We ran ωB97M-V//ωB97X-D3(BJ) on the gas-phase ion-pair formation e⁻ + Ni(OH)(Me-amd) → Ni(Me-amd)⁺ + OH⁻ + e⁻ (Me-amd: N,N'-dimethylacetamidinato) (remark: not checked against measurements) and found that its thermochemical threshold Eth(0 K) is 8.57 eV.
When the (O_i + O_i) complex in ordered Hf0.5Zr0.5O2 [No. 7] (polar orthorhombic phase, Hf and Zr in alternate (001) planes, charge -1, spin 1/2, about C1 symmetry, nucleus: O with 1 Zr at 2.06 Å and 2 Hf at 2.07 to 2.18 Å, 2.55 Å from the atom with the most spin) is calculated with HSE06 (remark: this charge is never the stable one), the isotropic ¹⁷O hyperfine constant A_iso is -5.16 MHz, the uniaxial hyperfine constant b of the oxygen-17 nucleus (A∥ = a + 2b) is -4.55 MHz, the ¹⁷O nuclear quadrupole coupling e²Qq/h is 1.80 MHz, the ηQ is 0.59, the ∫(ρ↑ − ρ↓) dV over the atom's Voronoi cell is 0.024 electrons and the spin-up minus spin-down s occupation in the atom's PAW sphere is 0.001 electrons.
We ran ωB97M-V//ωB97X-D3(BJ) on the ligand redistribution MoO2Br2(g) + BH3(g) → MoH(O)2Br(g) + BH2Br(g) (remark: not checked against measurements) and found that its enthalpy change from reactants to products at 298 K is 37.4 kJ/mol, its ΔrG(100 °C, 1 bar) is 28.0 kJ/mol, its ΔrG(200 °C, 1 bar) is 25.4 kJ/mol, its ΔrG(300 °C, 1 bar) is 22.7 kJ/mol and its ΔrG(400 °C, 1 bar) is 20.0 kJ/mol.
We ran RPBE on Mo4/Co(0001) (energetically preferred flat adsorption geometry) and found that its min. d(Mo–Mo), intracluster is 2.39 Å, its closest contact with a surface Co atom is 2.46 Å, its net atomic charge summed over the cluster, Bader method is 0.70 e, its net spin magnetization of the cluster by Hirshfeld partitioning is 0.3 μ_B and its cluster–substrate binding energy excluding the relaxation of the detached cluster (positive = bound) is 8.56 eV.
When slip by [100] on (001) in SnO2 [P42/mnm] (between atomic planes 1.60 Å apart) is calculated with LDA on r2SCAN geometries (remark: not checked against measurements), the γ_usf with in-plane atomic positions held fixed and relaxation along the plane normal is 4546 mJ/m².
When an adlayer of Me-amd on Co/Si-terminated CoSi(100) (1.56 nm² cell, Me-amd: N,N'-dimethylacetamidinate) is calculated with rev-vdW-DF2, the φ (coverage 2.6 nm⁻²) is 2.69 eV, the average Bader charge per adsorbate at a coverage of 2.6 nm⁻² is -0.72 e, the φ (coverage 3.2 nm⁻²) is 2.56 eV, the average Bader charge per adsorbate at a coverage of 3.2 nm⁻² is -0.73 e, the φ (coverage 3.8 nm⁻²) is 2.39 eV and the average Bader charge per adsorbate at a coverage of 3.8 nm⁻² is -0.73 e.
We ran ωB97M-V/SMD//B3LYP-D4 on the aqueous cleavage of the Si-N bond of Si(NH2)2F-NHSiH3 (a cluster model of silicon nitride) by water (helped by NH4⁺) (explicit solvation by 3 further H2O, 1 mol dm⁻³ etchant, by an associative mechanism) (remark: this method missed its lab check; the change with temperature is unreliable; ωB97M-V's Si-N barriers are far below those from measured etch rates) and found that its maximum Gibbs energy rise from the reactants or any minimum to a later transition state at 80 °C is 58.0 kJ/mol and its log10 of the Eyring rate constant per bond (s⁻¹) at 80 °C and 1 M etchant is 4.3.
We ran r2SCAN + a Boltzmann size-effect model on YNi2Si2 [No. 139] ((110)-oriented single crystal, current direction [1-11], completely diffuse boundary scattering at the surfaces) (remark: not checked against measurements; its bulk resistivity comes from a calculation that missed its lab check) and found that its 295 K resistivity of a square nanowire, 5 nm × 5 nm cross-section is 31.8 μΩ·cm, its 295 K resistivity of a square nanowire, 10 nm × 10 nm cross-section is 22.7 μΩ·cm and its 295 K resistivity of a square nanowire, 20 nm × 20 nm cross-section is 18.2 μΩ·cm.
We ran RPBE on S substituting for Co at the coincidence interface of Si-terminated CoSi2(111) with β-Si3N4(0001) (one solute per 0.49 nm² of interface, lattice-matched at 4:1 surface cells with a 0° twist, mismatch strain of -1.2% and -1.2% taken up by Si3N4) (remark: not checked against measurements; an idealized interface, with no sites tried inside the Si3N4) and found that its solute binding energy at the most stable site relative to a substitutional site in bulk CoSi2, negative if bound is -0.70 eV.
When atomic C adsorbed on Rh(111) precovered with 4.0 I per nm² (1.01 nm² cell) is calculated with rev-vdW-DF2, the Bader charge on the adsorbate (net) is -0.39 e, the work function change upon adsorption, ΔΦ is 0.08 eV and the highest unscaled harmonic adsorbate frequency ω_max is 579 1/cm.
We ran transition-state theory on r2SCAN-D4//PBE0-D3(BJ) on the gas-phase reaction ZnH(NEt2) → ZnH(NHEt) + C2H4 (remark: not checked against measurements) and found that its log10(k∞/s⁻¹) at 200 °C is -15.4, its log10(k∞/s⁻¹) at 300 °C is -10.3 and its log10(k∞/s⁻¹) at 400 °C is -6.7.
We ran r2SCAN ΔSCF on r2SCAN+rVV10 geometries on a C atom (bonded to 3 H and Si; one of 2 alike) of intact adsorbed SiMe2(NMe2)2 on bare Cu(111) (coverage 1.14 per nm²) (remark: not checked against measurements; the hole is probably overscreened in this small cell) and found that its C 1s XPS chemical shift vs. C bonded to 3 H and Si in BDMADMS vapor with the adsorbate-free surface's work function added is 0.00 eV and its final-state (screening) part of the C 1s shift (relative to C bonded to 3 H and Si in gaseous SiMe2(NMe2)2, after adding the adsorbate-free surface's work function) is -1.90 eV.